Computed values

We ran r2SCAN+rVV10 on a surface Mg atom (bonded to 5 O, and to C of the adsorbate; 0.1 Å above the adsorbate-free surface's top heavy atom) beside intact adsorbed CF2 on bare MgO(100) (coverage 0.71 per nm²) (remark: at best metastable, as a reacted form is lower) and found that its distance from Mg to its nearest bonded O neighbour is 1.97 angstrom, its length of the longest magnesium–oxygen bond is 2.42 angstrom and its length of the Mg-C bond to the adsorbed species is 2.14 angstrom.